Simulation summary

Q: What does GGA-PBEsol give for the (0 0 1) Pd8InSn2 surface in #71 (6.1 Å film)?
A: The WF is 4.96 eV.